The etch step (*N)(*O)2SiF + HF(g) + NH3(g) → (*N)(*O)SiF2 + *OH + NH3(g) (HF breaking the Si-O back bond, with NH3 as the proton's relay) on non-crystalline Si2N2O with functional groups at areal densities of 1.7 nm⁻² (NH2), 3.4 nm⁻² (OH) and 3.4 nm⁻² (NH) (Si site, starting neighbours F 1.59 Å, O 1.62 Å, O 1.62 Å, N 1.70 Å, the 1.62 Å bond breaks, 1.18 nm² surface cell) was studied in HSE06-D3(BJ)//r²SCAN+rVV10 (remark: r2SCAN+rVV10 missed its lab check on barriers; a higher saddle may lie on the way; a proton is already shared or passed in the adsorbed state; its edge-sharing tetrahedra may be unusually reactive; one patch of a glass that a learned potential made; one site of one small amorphous model; the saddle covers only a later part of the step; the surface is metastable, as it has a lower form), where its ΔE‡ relative to the adsorbed reactants equals 0.77 eV and its max(E_later − E_earlier) over all pairs of states on the reaction pathway, desorption included equals 1.30 eV.

Within r²SCAN+rVV10, the reaction In(CH3)3(g) → In(CH3)2* + CH3* (dissociative adsorption) at two bonded surface atoms (bare Ge and bare Ge) on H-covered Ge(110) surface, apart from the reacting sites (periodic surface cell, 1.36 nm²) (remark: this method missed its lab check on barriers) is found to have a forward reaction barrier from the adsorbed state of 0.07 eV, an ETS − E(separated reactants) of -0.67 eV, a reverse barrier of 1.86 eV and a max(Ej − Ei) over all states i and later states j of the reaction path of 0.07 eV.

The reaction O-SiH2(NHtBu)* + MeOH → O-SiH2(OMe)* + tBuNH2 (co-reactant's ligand exchange; following O-H* + SiH2(NHtBu)2 → O-SiH2(NHtBu)* + tBuNH2; the grafted Si is bonded to one O of the surface) on OH-terminated α-cristobalite SiO2(101) with 4.9 OH nm⁻² as single silanols (slab area 1.63 nm² per cell) was studied in rev-vdW-DF2//r²SCAN+rVV10 (remark: r2SCAN+rVV10 missed its lab check on barriers; a higher saddle may lie on the way; the saddle covers only part of the step), where its barrier height ΔE‡ referenced to the adsorbed reactant state equals 0.59 eV, its barrier height measured from the separated reactants equals -0.22 eV and its overall barrier Eb (biggest climb from any state to a downstream state, up to and including desorption) equals 0.70 eV.

The etch step Br2(g) → Br (held as an anion, near the surface but with no covalent bond to it) + Br (on a further Si and its neighbour Si), with the surface's Si-Si parted (the first reaction of Br2 near the Si-Si chain bond of (*Si)(*SiH)2SiBr) on (110) surface of silicon with every outermost atom terminated by a single hydrogen atom (supercell cross-section 1.25 nm²) was studied in r²SCAN+rVV10 (remark: this method missed its lab check on barriers; a lower path may exist; another bond may react more easily), where its ΔE‡ relative to the adsorbed reactants equals 0.78 eV, its energy of the transition state with respect to the infinitely separated reactants equals 0.45 eV, its reverse barrier equals 0.28 eV and its overall forward barrier (maximum energy rise between any two states in reaction order) equals 0.78 eV.

The reaction O-ZnEt* + H2O → O-Zn(OH)* + C2H6 (co-reactant's ligand exchange; following O-H* + ZnEt2 → O-ZnEt* + C2H6; the grafted Zn is bonded to one O and one OH of the surface) on hydroxylated rutile SnO2(110) at terminal and bridging OH coverages of 4.7 and 4.7 per nm² (periodic surface cell, 1.29 nm²) was studied in rev-vdW-DF2//r²SCAN+rVV10 (remark: r2SCAN+rVV10 missed its lab check on barriers; a lower path may exist; sensitive to the slab's thickness), where its forward reaction barrier from the adsorbed state equals 1.13 eV and its ETS − E(separated reactants) equals 0.40 eV.

Within HSE06-D3(BJ)//r²SCAN+rVV10, the etch step *Ga + *NH + HF(g) + HF(g) → *Ga-F + *NH-H + HF(g) (HF splitting its H-F bond over Ga and NH, with a second HF as the proton's relay) on GaN(10-10) passivated with a single NH2 on every outermost Ga and a single H on every outermost N (supercell cross-section 0.99 nm²) (remark: not checked against measurements; a higher saddle may lie on the way; other bonds change too; the products lie above the transition state; the saddle covers only a later part of the step; the saddle may be that of another motion) is found to have an activation energy barrier with the start of the path taken as zero of 0.04 eV, an energy of the transition state with respect to the infinitely separated reactants of -1.95 eV and a max(E_later − E_earlier) over all pairs of states on the reaction pathway, desorption included of 1.84 eV.

Within rev-vdW-DF2 on r²SCAN+rVV10 geometries, the reaction Si-C + HCl → Si-Cl + H-C of one molecule with one Si-C bond in a-SiC:H with 42 at.% H (modeled as Si40C44H60) (at the bond with the most stable TS found) (remark: barely checked against measurements; the glass is a bond-switching model; probably about 0.2 eV too low, to judge by coupled cluster on molecules; the molecule may have easier ways to react) is found to have an Ea (from the molecule's lowest state next to the bond) of 0.63 eV.

The reaction O-SiH3* + H2O → O-SiH2(OH)* + H2 (co-reactant's ligand exchange; following O-H* + SiH3(NiPr2) → O-SiH3* + HNiPr2; the grafted Si is bonded to one O of the surface) on (0001) surface of α-Al2O3, hydroxylated with 15.3 bridging OH per nm² (slab area 1.37 nm² per cell) was studied in RPBE//r²SCAN+rVV10 (remark: r2SCAN+rVV10 missed its lab check on barriers), where its barrier height ΔE‡ referenced to the adsorbed reactant state equals 1.74 eV, its barrier height measured from the separated reactants equals 1.49 eV and its reverse activation energy relative to the adsorbed products equals 2.32 eV.

Within r²SCAN+rVV10, the reaction O-H* + Zr(NEtMe)4 → O-Zr(NEtMe)3* + HNEtMe (first ligand exchange) on OH-functionalized amorphous InGaZnO4 (6.9 groups/nm²) (slab area 1.16 nm² per cell) (remark: this method missed its lab check on barriers; no saddle was found; one patch of a glass that a learned potential made; the barrier from the intact adsorbed state is unknown; the path is probably at a poor site) is found to have an ETS − EIS (activation barrier from the start of the path) of 0.00 eV and an overall barrier Eb (biggest climb from any state to a downstream state, up to and including desorption) of 0.21 eV.

The etch step *AlBr + HBr(g) → *AlBr-Br + H (on 1 N), where Br is shared with Al (HBr splitting its H-Br bond; once the site has reacted with 1 HBr) on uncovered AlN (10-10) crystal face (supercell cross-section 0.93 nm²) was studied in r²SCAN+rVV10 (remark: not checked against measurements; a barrierless path may exist; the molecule first splits at other atoms), where its barrier height referenced to an intermediate equals 0.23 eV and its energy of the transition state with respect to the infinitely separated reactants equals -0.75 eV.

Within r²SCAN+rVV10, the reaction Si-Si + H2S → Si-SH + H-Si of one molecule with one Si-Si bond in a-Si:H with 10 at.% H (H12Si108 model) (at one representative 2.41 Å bond, attacked Si coordinated to 4 Si, leaving Si coordinated to 4 Si at 90°, 107° and 118° to that bond) (remark: barely checked against measurements; a learned potential made the glass; probably about 0.2 eV too low, to judge by coupled cluster on molecules) is found to have an Ea (from the molecule's lowest state next to the bond) of 1.22 eV.

Within rev-vdW-DF2//r²SCAN+rVV10, the reaction H2S → SH* + H* (dissociative adsorption) on InP(110) surface, no adsorbates or surface termination groups (periodic surface cell, 1.47 nm²) (remark: r2SCAN+rVV10 missed its lab check on barriers) is found to have a forward reaction barrier from the adsorbed state of 0.84 eV, an ETS − E(separated reactants) of 0.05 eV and a reverse barrier of 1.07 eV.

Within HSE06-D3(BJ)//r²SCAN+rVV10, the reaction AlCl3(g) → AlCl2* + Cl* (dissociative adsorption) at the two atoms of one dimer (bare Si and bare Si) on otherwise H-covered 3C-SiC(001)-2×1 (1.52 nm² cell) (remark: r2SCAN+rVV10 missed its lab check on barriers; a higher saddle may lie on the way; the saddle covers only a later part of the step) is found to have an E_act, measured from the start of the reaction coordinate of 0.03 eV and an ETS − E(separated reactants) of -3.19 eV.

The etch step (*N)2(*NH)SiH + HF(g) + HF(g) → (*N)2SiHF···*NH2 + HF(g) (HF adding across the Si-N back bond (to *NH), with a second HF as the proton's relay) on β-Si3N4(0001) with 6.0 Si-H and 6.0 NH per 100 Å² (supercell cross-section 1.50 nm²) was studied in HSE06-D3(BJ)//r²SCAN+rVV10 (remark: r2SCAN+rVV10 missed its lab check on barriers), where its ΔE‡ relative to the adsorbed reactants equals 0.66 eV, its energy of the transition state with respect to the infinitely separated reactants equals -0.29 eV, its reverse activation energy relative to the adsorbed products equals 0.12 eV and its max(E_later − E_earlier) over all pairs of states on the reaction pathway, desorption included equals 1.03 eV.

The etch step *Ga + *AsH + HF(g) + H2O(g) → *Ga-F + *AsH-H + H2O(g) (HF splitting its H-F bond over Ga and AsH, with H2O as the proton's relay) on GaAs(100)-(2×2) terminated by As dimers each carrying one H (1.28 nm^2 surface supercell) was studied in RPBE//r²SCAN+rVV10 (remark: not checked against measurements), where its intrinsic barrier from the adsorbed state equals 1.13 eV, its ETS − E_separated reactants equals 0.78 eV and its reverse activation energy from the adsorbed products equals 0.47 eV.

Within r²SCAN+rVV10, the reaction WF6 → WF5* + F* (dissociative adsorption) on TiN(100) surface, no adsorbates or surface termination groups (periodic surface cell, 1.16 nm²) (remark: this method missed its lab check on barriers; its electronic state is in doubt; the path was followed in a higher electronic state) is found to have a forward reaction barrier from the adsorbed state of 0.54 eV, an ETS − E(separated reactants) of -3.12 eV and a reverse barrier of 1.87 eV.

Within PBE0-D3(BJ) on r²SCAN+rVV10 geometries, the reaction Ti-O + H2S → Ti-SH + H-O of one molecule with one Ti-O bond in TiO2 in the amorphous state (at one Ti–O–Ti bridge of 143° chosen for a low-energy transition state and product, scissile bond 2.08 Å, 5 O around the attacked Ti, 2 Ti around the leaving O) (remark: barely checked against measurements; a learned potential made the glass; other bonds change too; probably about 0.2 eV too low, to judge by coupled cluster on molecules; the search is unsure in glasses with a metal; includes the molecule's move from another atom, where it may react more easily; the attacked bond doesn't fully break) is found to have an Ea (from the molecule's lowest state next to the bond) of 0.43 eV.

Within r²SCAN on r²SCAN+rVV10 geometries, the reaction Si-O + NH3 → Si-NH2 + H-O of one molecule with one Si-O bond in La2Si2O7 in the amorphous state (at the bond with the most stable TS found) (remark: barely checked against measurements; a learned potential made the glass; probably about 0.2 eV too low, to judge by coupled cluster on molecules; the search is unsure in glasses with a metal; includes the molecule's move from another atom, where it may react more easily) is found to have an Ea (from the molecule's lowest state next to the bond) of 0.94 eV.

The reaction O-H* + VCl4 → O-VCl3* + HCl (first ligand exchange) on hydroxylated m-HfO2(-111), OH_t = 2.3 nm⁻² and OH_br = 2.3 nm⁻² (t = terminal, br = bridging) (periodic surface cell, 1.31 nm²) was studied in HSE06-D3(BJ)//r²SCAN+rVV10 (remark: r2SCAN+rVV10 missed its lab check on barriers; a higher saddle may lie on the way; a lower path may exist; no saddle was found; other bonds change too), where its E_act, measured from the start of the reaction coordinate equals 2.25 eV.

Within RPBE//r²SCAN+rVV10, the reaction PH2* + H* → PH* + H2(g) (elimination from an adsorbed fragment; the group's H leaves with the other site's H) at two bonded surface atoms (Ge-PH2 and Ge-H) on Si(110) with all other surface sites terminated by H (slab area 1.25 nm² per cell) (remark: not checked against measurements) is found to have an Ea of 1.89 eV and an overall barrier Eb (biggest climb from any state to a downstream state, up to and including desorption) of 1.89 eV.

The reaction Si-O + H2 → Si-H + H-O of one molecule with one Si-O bond in amorphous Zn2SiO4 (at the bond with the lowest transition state found) was studied in r²SCAN+rVV10 (remark: barely checked against measurements; a learned potential made the glass; probably about 0.2 eV too low, to judge by coupled cluster on molecules; the search is unsure in glasses with a metal; reducing the cations instead may be far more favourable; a higher saddle may lie on the way; includes the molecule's move from another atom, where it may react more easily), where its Ea (from the molecule's lowest state next to the bond) equals 1.19 eV.

Within r²SCAN+rVV10, the reaction Ga(C2H5)3(g) + NH2* → NH(Ga(C2H5)2)* + C2H6(g) (exchange with a surface group; the two bonds swap partners) at a surface In atom on otherwise adsorbate-free InN(10-10) surface (with an H-terminated N neighbour, 1.61 nm² supercell) (remark: not checked against measurements; a higher saddle may lie on the way; other bonds change too; the surface rearranged as it relaxed) is found to have an energy barrier measured from an intermediate of 2.73 eV, an ETS − E(separated reactants) of -0.06 eV, a reverse activation barrier with an intermediate as starting state of 1.80 eV and a max(Ej − Ei) over all states i and later states j of the reaction path, including the desorbed state of 2.80 eV.

Within rev-vdW-DF2//r²SCAN+rVV10, the reaction H* + Br* → HBr(g) (recombinative desorption) at the two atoms of one dimer (Ge-H and Sn-Br) on otherwise H-covered Ge(001)-2×1 (2.56 nm² cell) (remark: r2SCAN+rVV10 missed its lab check on barriers; no saddle was found) is found to have an Ea of 1.74 eV.

Within RPBE//r²SCAN+rVV10, the reaction Ga (second layer) + Si (top layer) → Ga (top layer) + Si (second layer) (direct exchange between the top two layers; the two bonded atoms swap places directly, with no adatom or vacancy to help) on clean Si(001)-2×1 at an in-plane strain of −3.0% (periodic surface cell, 2.22 nm²) (remark: not checked against measurements; the reference surface relaxed to a lower form) is found to have an Ea of 0.65 eV.

The ligand transfer O* + BF3 → O-BF2* + F*, which hands F to a top Zn atom (originally bonded to 3 O) on clean wurtzite ZnO(10-10) surface (1.34 nm^2 surface supercell) was studied in r²SCAN+rVV10 (remark: not checked against measurements; a higher saddle may lie on the way), where its intrinsic barrier from the adsorbed state equals 0.50 eV.

Within rev-vdW-DF2//r²SCAN+rVV10, the reaction C2H5* → H* + C2H4(g) (β-hydride elimination; the group's β H atom goes to a surface Sb atom that is three or more bonds from its site) at two bonded surface atoms (In-C2H5 and bare Sb) on otherwise clean InSb(110) (1.80 nm² cell) (remark: not checked against measurements) is found to have a forward barrier, highest climb from a minimum to a saddle point of 1.54 eV, a reverse activation energy from the adsorbed products of 0.17 eV and a max(Ej − Ei) over all states i and later states j of the reaction path, including the desorbed state of 1.54 eV.

Within rev-vdW-DF2//r²SCAN+rVV10, the reaction Pb (adatom) + Ge (top layer) → Pb (top layer) + Ge (adatom) (an adatom's exchange into the top layer) on unpassivated, adsorbate-free Ge(001) surface, 2×1 (periodic surface cell, 2.56 nm²) (remark: not checked against measurements) is found to have an Ea of 1.11 eV and a reverse barrier of 0.90 eV.